Computed values

## LuRhCo (Imma), under biaxial strain of -1.5% in the (001) plane
PET-OMat-S (machine-learned potential) results
strain energy per atom: 4.058 meV/atom
avg. in-plane stress (+ = tension): -2.794 GPa